First-principles data

orthorhombic AlCl2F (Immm) was studied in r2SCAN+rVV10, where its energy above hull equals 22 meV/atom, its cohesive energy equals 4.33 eV/atom and its density equals 2.70 g/cm³. CaGa2P2 (R-3m) was studied in DFT-r2SCAN, where its field gradient Vzz (Ca) equals 0.34 ×10²¹ V/m², its field gradient's asymmetry (Ca) equals 0.00, its quadrupole coupling size (Ca) equals 0.335 MHz, its highest NQR line (Ca) equals 0.072 MHz, its field gradient Vzz (Ga) equals -6.42 ×10²¹ V/m² and its field gradient's asymmetry (Ga) equals 0.00.